Formula, System, Theory, Remark, Result
"SiO₂(101) (α-cristobalite, single SiOH: 4.9 nm⁻²)", "Cl atom (in Cl3HfMgO; bonded to Hf; accepting an H bond from O; one of 2 alike) of the adsorbed product of the step Mg-O-H* + HfCl4 → Mg-O-HfCl3* + HCl (earlier: MgCp2 binds at O-H and loses Cp as CpH, then H2O replaces the grafted group's Cp with OH, releasing CpH), surface coverage 0.61 nm⁻²", HSE06 ΔSCF on r2SCAN+rVV10 geometries, not checked against measurements; the product may have lower forms, Cl 2p3/2 XPS chemical shift referenced to the Cl atom bonded to Hf in the free HfCl₄ molecule -1.01 eV
silicon (100) surface in the 2×1 reconstruction with one hydrogen atom bonded to each dimer atom, "Cl atom (in Cl5Si2; bonded to Si; one of 5 alike) of the adsorbed product of the step Si-H* + Si2Cl6 → Si-Si(SiCl3)Cl2* + HCl (SiCl3 = trichlorosilyl), surface coverage 0.85 nm⁻²", HSE06 ΔSCF on r2SCAN+rVV10 geometries, not checked against measurements; the product may have lower forms, Cl 2p3/2 XPS chemical shift referenced to the Cl atom bonded to Si in the free Si₂Cl₆ molecule -1.56 eV
adsorbate-free Ru(0001), "Cl atom (in Cl2Si; bonded to Si, and to Ru of the surface) of reacted Si2Cl6 (split into ClSi (on Ru), 3 × Cl (on Ru) and Cl2Si (on Ru)), surface coverage 0.99 nm⁻²", r2SCAN ΔSCF on r2SCAN+rVV10 geometries, not checked against measurements; other products may be lower, "Cl 2p3/2 binding energy shift relative to Cl bonded to Si in gas-phase Si₂Cl₆ (work function of the adsorbate-free surface added) -2.35 eV; ΔBE_initial(Cl 2p3/2) vs. Cl bonded to Si in Si₂Cl₆(g), with Φ of the adsorbate-free surface added 0.36 eV; final-state relaxation contribution to the Cl 2p3/2 chemical shift from chlorine bonded to silicon in the free Si₂Cl₆ molecule, vacuum-referenced by adding the adsorbate-free surface's work function -2.71 eV"
Mo(110) surface with a 1/2 ML (2×1) oxygen overlayer in threefold sites, "Cl atom (bonded to Ta; Cl-Ta 2.30 Å) of intact adsorbed TaCl5, surface coverage 0.89 nm⁻²", r2SCAN ΔSCF on r2SCAN+rVV10 geometries, "not checked against measurements; at best metastable, as a reacted form is lower; a charge-transfer final state, so the main line may lie higher", "Cl 2p3/2 XPS chemical shift from Cl in the 2.27 Å Cl–Ta bond of gas-phase TaCl₅ (work function of the adsorbate-free surface added) -2.42 eV; final-state (screening) part of the Cl 2p3/2 shift (relative to Cl bonded to Ta in gaseous TaCl5, 2.27 Å from its heavy neighbour, after adding the adsorbate-free surface's work function) -2.07 eV"
surface-hydroxylated m-HfO₂(1̄11) (2.3 OH_t and 2.3 OH_br per nm²), "Cl atom (in Cl2Hf; bonded to Hf, and to Hf of the surface) of the adsorbed product of the step O-H* + O-HfCl3* → (O)2HfCl2* + HCl (earlier: HfCl4 binds at O-H and loses Cl as HCl), surface coverage 0.76 nm⁻²", r2SCAN ΔSCF on r2SCAN+rVV10 geometries, not checked against measurements; the product may have lower forms, Cl 2p3/2 XPS chemical shift referenced to the Cl atom bonded to Hf in the free HfCl₄ molecule -1.50 eV; initial-state Cl 2p3/2 chemical shift referenced to Hf-bonded Cl in the free HfCl₄ molecule -0.41 eV; core-hole screening part of the Cl 2p3/2 CLS relative to Cl bonded to Hf in an isolated HfCl₄ molecule -1.09 eV
bare α-Al₂O₃ (0001) substrate, "Cl atom (bonded to Hf, and to Al of the surface; Cl-Hf 2.59 Å, Cl-surface Al 2.27 Å; one of 2 alike) of intact adsorbed HfCl4, surface coverage 0.73 nm⁻²", r2SCAN ΔSCF on r2SCAN+rVV10 geometries, "not checked against measurements; at best metastable, as a reacted form is lower", Cl 2p3/2 XPS chemical shift referenced to the Cl atom bonded to Hf in the free HfCl₄ molecule -1.50 eV; initial-state Cl 2p3/2 chemical shift referenced to Hf-bonded Cl in the free HfCl₄ molecule -0.63 eV; core-hole screening part of the Cl 2p3/2 CLS relative to Cl bonded to Hf in an isolated HfCl₄ molecule -0.87 eV